First-principles data

Compound  Space group  Functional  Result
Ge3Sn3Pb2  C2  DFT (r2SCAN)  mean bond length at the Sn site for 4-fold coordination 2.790 Å; mean bond length at the Pb site for 4-fold coordination 2.831 Å
As4 S4 Si1 Sn3  P1, No. 1  HSE06+D3  mean bond length at the Sn site for 4-fold coordination 2.535 Å
Ge1 N8 Sn3 Zn4  P1, No. 1  DFT (r2SCAN)  mean bond length at the Sn site for 4-fold coordination 2.064 Å
Ba4 Ge3 O12 Sn1  P1, No. 1  DFT (r2SCAN)  mean bond length at the Sn site for 4-fold coordination 1.985 Å